Computed values

Crystal & Symmetry & Theory & Formation energy per atom [eV/atom] & experimental value \\
\hline
triclinic Li$_2$Rb$_2$GeO$_4$ & P$\bar{1}$ & DFT-r2SCAN & -1.99 & - \\
MgSiO3 & Pbcn & DFT-r2SCAN & -3.06 & formation enthalpy = -3087.9 kJ/mol for Mg2Si2O6 (protoenstatite, 298 K) \\
LaAu2(SO4)4 & C2/m & DFT-r2SCAN & -1.45 & - \\
cubic Ni$_2$GdO$_4$ & Fd$\bar{3}$m & DFT-r2SCAN & -1.90 & - \\
monoclinic SiP$_2$O$_7$ & P2$_1$/c & DFT-r2SCAN & -2.51 & - \\
cubic Cu$_3$CaBa$_4$O$_9$ & Pm$\bar{3}$n & DFT-r2SCAN & -2.08 & - \\
monoclinic Rh$_2$O$_2$F$_3$ & C2/c & DFT-r2SCAN & -1.46 & - \\
monoclinic Au$_2$ZnF$_8$ & P2$_1$/c & DFT-r2SCAN & -1.58 & - \\
tetragonal RhGaMnO$_6$ & P4$_2$nm & r2SCAN+U & -1.51 & - \\
Ga2AlTe3 & C2/m & r2SCAN+rVV10 & -0.43 & - \\
tetragonal PtGd$_2$BaO$_5$ & P4/mbm & DFT-r2SCAN & -2.90 & - \\
Sr3ZrF10 & Cmcm & DFT-r2SCAN & -4.20 & - \\